Calculated properties

Crystal  Symmetry  Case  Theory  Remark  Result
Hf2GeSiO8  No. 82  v_O[0] defect (next to 1 Ge), 24-atom host supercell, chemical potentials taken from the elemental phases  DFT (PBEsol)  -  formation enthalpy 4.0 eV
AlCoFe2  No. 123  (110) surface plane, 5.8 Å thick layer  BLYP  doubtful: it includes the strain energy of another functional's geometry  surface energy γ 1.5 J m⁻²
Mo4SSeTe6  No. 156  v_Te[0] defect (site 3 of 6), simulation box of 36 atoms  rev-vdW-DF2  -  avg. 1NN radial relaxation around the defect (+ outward, − inward) 0.047 angstrom; largest displacement magnitude among host-lattice atoms 0.137 angstrom
Ti2LiNaO4  No. 12  -  DFT (PBE)  -  N(E) within ~0.4 eV of EF 0.480 states/eV per atom